Computed values

Within r2SCAN, Ti6IrZn5 in Cmmm, #65 is found to have a DOS at the Fermi level of 0.56 per eV per atom.
Within r2SCAN, CrMnAlC in P-3m1, #164 is found to have a DOS at the Fermi level of 0.41 per eV per atom.